Simulation summary

According to PBEsol on r²SCAN+rVV10 geometries, (001)-oriented polar orthorhombic Hf0.5Zr0.5O2 (space group Pca2_1) between short-circuited (110)-oriented molybdenum electrodes (8 cation planes thick, ordered alloy, bcc Mo strained to fit the film, abrupt single-domain model, polarization counted from cubic fluorite, with Zr in place of all the outermost cations at its top interface, polarized toward the top interface) (remark: the same calculation in HSE06 missed its lab check) has an electron SBH at the interface on the tail side of the polarization vector of 1.40 eV, a Schottky barrier for electrons Φ_Bn (P toward the contact) of 1.91 eV, an E_F − E_V at the interface that the polarisation points away from of 2.65 eV and a hole SBH at the interface on the head side of the polarization vector of 2.14 eV.
According to HSE06 band edges on the r²SCAN+rVV10 line-up, a shorted capacitor of polar (Pca21) Hf0.5Zr0.5O2 (111) between Rh(111) electrodes (6 cation planes thick, ordered alloy, fcc Rh strained to fit the film, abrupt single-domain model, polarization counted from cubic fluorite, with 1/2 O added for each outermost cation at its top interface, polarized toward the top interface) (remark: this method missed its lab check) has an electron SBH at the interface on the tail side of the polarization vector of 2.62 eV, a Schottky barrier for electrons Φ_Bn (P toward the contact) of 3.26 eV, an E_F − E_V at the interface that the polarisation points away from of 3.14 eV and a hole SBH at the interface on the head side of the polarization vector of 2.50 eV.
According to RPBE on r²SCAN+rVV10 geometries, (111)-oriented polar orthorhombic ZrO2 (space group Pca2_1) between short-circuited (0001)-oriented ruthenium electrodes (6 cation planes thick, hcp Ru strained to fit the film, abrupt single-domain model, polarization counted from cubic fluorite, with 1/2 O removed and 1/2 N added for each outermost cation at its top interface, polarized away from the top interface) (remark: the same calculation in HSE06 missed its lab check) has an electron SBH at the interface on the tail side of the polarization vector of 1.36 eV, a Schottky barrier for electrons Φ_Bn (P toward the contact) of 1.64 eV, an E_F − E_V at the interface that the polarisation points away from of 2.56 eV and a hole SBH at the interface on the head side of the polarization vector of 2.27 eV.
At the LDA on r²SCAN+rVV10 geometries level, a shorted MIM capacitor with a wurtzite Al0.67Sc0.33N(0001) dielectric and Pt(111) electrodes (8 cation planes thick, ordered alloy with zigzag chains of the rarer cation, fcc Pt strained to fit the film, single domain, with In in place of all the outermost cations at its top interface, polarized away from the top interface) (remark: the same calculation in HSE06 missed its lab check; an interface reacted) shows an electron SBH at the interface on the tail side of the polarization vector of 2.06 eV, a Schottky barrier for electrons Φ_Bn (P toward the contact) of 1.66 eV, an E_F − E_V at the interface that the polarisation points away from of 0.58 eV and a hole SBH at the interface on the head side of the polarization vector of 0.98 eV.
According to TASK on r²SCAN+rVV10 geometries, a short-circuited Pt(001)/BaTiO3(001)/Pt(001) capacitor with a tetragonal P4mm film (t = 25 cation planes, BaO termination, face-centred cubic Pt electrodes at the film's in-plane lattice constant, abrupt monodomain slab) (remark: the same calculation in HSE06 missed its lab check) has an electron SBH at the interface on the tail side of the polarization vector of 0.75 eV, a Schottky barrier for electrons Φ_Bn (P toward the contact) of 1.31 eV, an E_F − E_V at the interface that the polarisation points away from of 1.88 eV and a hole SBH at the interface on the head side of the polarization vector of 1.32 eV.
At the TASK on r²SCAN+rVV10 geometries level, a shorted capacitor of polar (Pca21) Hf0.5Zr0.5O2 (001) between Ti-ended TiN(111) electrodes (8 cation planes thick, ordered alloy, rock-salt TiN strained to fit the film, abrupt single-domain model, polarization counted from cubic fluorite, with 1/2 O removed for each outermost cation at its top interface, polarized away from the top interface) (remark: the same calculation in HSE06 missed its lab check; the film became distorted at an interface) shows a Schottky barrier for electrons Φ_Bn (P toward the contact) of 0.54 eV.
According to spin-polarized r²SCAN+rVV10 on geometries relaxed without spin, a wurtzite GaN (0001) film sandwiched between short-circuited MoO2-terminated SrMoO3(001) electrodes (8 cation layers thick, cubic perovskite SrMoO3 strained to match the film, single domain with abrupt interfaces) (remark: the same calculation in HSE06 missed its lab check; a band edge is near the Fermi level in r2SCAN+rVV10, so carriers may spill into the film; in GaN, electron barriers came out too high and hole barriers too low) has an electron SBH at the interface on the tail side of the polarization vector of 1.55 eV, a Schottky barrier for electrons Φ_Bn (P toward the contact) of 0.34 eV, an E_F − E_V at the interface that the polarisation points away from of 0.78 eV and a hole SBH at the interface on the head side of the polarization vector of 2.00 eV.
At the HSE06 band edges on the r²SCAN+rVV10 line-up level, a shorted MIM capacitor with a wurtzite Al0.67Sc0.33N(0001) dielectric and Mo(110) electrodes (8 cation planes thick, ordered alloy with zigzag chains of the rarer cation, bcc Mo strained to fit the film, abrupt single-domain model, with Ru in place of the metal of the electrode's first plane at its top interface, polarized toward the top interface) (remark: this method missed its lab check; an electrode reconstructed) shows an electron SBH at the interface on the tail side of the polarization vector of 1.39 eV, a Schottky barrier for electrons Φ_Bn (P toward the contact) of 1.64 eV, an E_F − E_V at the interface that the polarisation points away from of 2.86 eV and a hole SBH at the interface on the head side of the polarization vector of 2.61 eV.
According to HSE06 band edges on the r²SCAN+rVV10 line-up, the TiN/AlN/TiN stack in short circuit ((0001)-oriented wurtzite film, Ti-terminated (111) electrodes) (8 cation planes thick, rock-salt TiN strained to fit the film, abrupt single-domain model, with 2/3 N added for each outermost cation at its top interface, polarized toward the top interface) (remark: this method missed its lab check) has an electron SBH at the interface on the tail side of the polarization vector of 2.21 eV, a Schottky barrier for electrons Φ_Bn (P toward the contact) of 3.05 eV, an E_F − E_V at the interface that the polarisation points away from of 3.48 eV and a hole SBH at the interface on the head side of the polarization vector of 2.64 eV.
At the TASK on r²SCAN+rVV10 geometries level, a shorted capacitor of polar (Pca21) Hf0.5Zr0.5O2 (111) between Ru(0001) electrodes (6 cation planes thick, ordered alloy, hcp Ru strained to fit the film, abrupt single-domain model, polarization counted from cubic fluorite, with Mo in place of the metal of the electrode's first plane at its top interface, polarized toward the top interface) (remark: the same calculation in HSE06 missed its lab check) shows an electron SBH at the interface on the tail side of the polarization vector of 2.12 eV, a Schottky barrier for electrons Φ_Bn (P toward the contact) of 1.58 eV, an E_F − E_V at the interface that the polarisation points away from of 3.20 eV and a hole SBH at the interface on the head side of the polarization vector of 3.74 eV.
According to RPBE on r²SCAN+rVV10 geometries, a short-circuited capacitor of tetragonal P42/nmc HfO2(100) with N-terminated TiN(111) electrodes (8 cation planes, clamped to the polar-phase lattice, pseudocubic indexing, fourfold axis in-plane along the polar phase's long axis, rock-salt TiN electrodes lattice-matched to the film, ideally abrupt, monodomain) (remark: the same calculation in HSE06 missed its lab check; an electrode reconstructed) has an electron barrier height averaged over both interfaces of 1.81 eV and a hole barrier height averaged over both interfaces of 2.90 eV.
At the PBEsol on r²SCAN+rVV10 geometries level, the Au(111)/Al0.67Sc0.33N(0001)/Pt(111) capacitor, listed top to bottom, with wurtzite Al0.67Sc0.33N, short-circuited (8 cation planes thick, ordered alloy with zigzag chains of the rarer cation, fcc Pt and fcc Au strained to fit the film, abrupt single-domain model, polarized toward the top interface) (remark: the same calculation in HSE06 missed its lab check) shows an electron SBH at the interface on the tail side of the polarization vector of 1.45 eV, a Schottky barrier for electrons Φ_Bn (P toward the contact) of 1.19 eV, an E_F − E_V at the interface that the polarisation points away from of 1.24 eV and a hole SBH at the interface on the head side of the polarization vector of 1.50 eV.